1. monoclinic HfO$_2$(001) after amination to coverages of 3.8 nm⁻² bridging NH$_2$ and 3.8 nm⁻² bridging OH, reaction N-H* + Hf(NMe2)4 → N-Hf(NMe2)3* + HNMe2 (Hf(NMe2)4 = tetrakis(dimethylamido)hafnium), slab cell with a surface area of 1.06 nm²: optB88-vdW//r2SCAN+rVV10 (remark: not checked against measurements; the slab has a lower form) final-state energy with products adsorbed, relative to reactants at infinite separation -1.45 eV, reaction energy from the separated reactants to the separated products -1.07 eV, reaction energy from the separated reactants to the separated products, with the surface annealed -1.13 eV, energy of desorption of the volatile product 0.38 eV
2. TiN(111), with a full layer of F in the places of the next N, tetrakis(ethylmethylamido)hafnium adsorbed, 0.93 nm² cell: transition-state theory on optB88-vdW//r2SCAN+rVV10 (remark: not checked against measurements; crowded by its periodic images) activation energy of non-dissociative desorption at 250 °C (Arrhenius) 1.18 eV, log10 of the molecular desorption rate constant in s⁻¹ at 150 °C 5.3, log10 of the molecular desorption rate constant in s⁻¹ at 250 °C 8.0, log10 of the molecular desorption rate constant in s⁻¹ at 350 °C 9.8, log10 of the molecular desorption rate constant in s⁻¹ at 450 °C 11.1